According to r2SCAN meta-GGA, Ge on In's site with added H near the interface of amorphous HfO2 on amorphous In2O3 (3.1 Å into the amorphous In2O3 from interface 1) (remark: one site in one model; includes a wider rearrangement of the stack; not checked against measurements) has a hydrogen binding energy (positive when bound, relative to the free atom) for E$_{F}$ at the top of the valence band of amorphous In$_{2}$O$_{3}$ of 4.80 eV, an energy gain on capture of a free H atom (positive if bound), Fermi level at the centre of the a-In$_{2}$O$_{3}$ gap of 4.24 eV and an E$_{bind}$ of H (isolated-atom reference, positive = stable against loss of the atom), E$_{F}$ at the amorphous In$_{2}$O$_{3}$ CBM of 3.79 eV.